Computed values

PBEsol gives Ga2AlAs3 in P3m1 (+1.5% biaxial strain in the (0001) plane) a total energy per atom referenced to zero strain of 4.891 meV atom⁻¹ and an average in-plane normal stress (+ tensile, − compressive) of 2.263 GPa.

GW (G0W0 from PBE) predicts that B1 BaTe (uniaxially strained by +2.4% along [001]) has a calculated bandgap energy of 2.51 eV.